Computed values

## P migration in bulk Ru
RPBE results
remark: the same calculation in r2SCAN missed its lab check
relative energy of substitutional P, referenced to the most stable P state there: 0.00 eV
relative energy of the substitutional P–vacancy pair on Ru sites, referenced to the most stable P state there: 2.17 eV
energy penalty for P as an interstitial or interstitialcy relative to its most stable state there: 2.77 eV

## P migration in bulk Cu
r²SCAN results
remark: this method missed its lab check
relative energy of substitutional P, referenced to the most stable P state there: 0.00 eV
relative energy of the substitutional P–vacancy pair on Cu sites, referenced to the most stable P state there: 0.88 eV
energy penalty for P as an interstitial or interstitialcy relative to its most stable state there: 2.29 eV